[DFT (r2SCAN)] Bi impurity at the fcc-Cu Σ13(320)[001] STGB, 0.69 nm² per solute atom (remark: only its sign was checked against measurements): Rice-Wang ΔW_sep per solute, no solute migration to a better surface site after cleavage (< 0 embrittling) = -1.54 eV, Δ(2γ_int), solute left at its as-cleaved site = -0.36 J/m2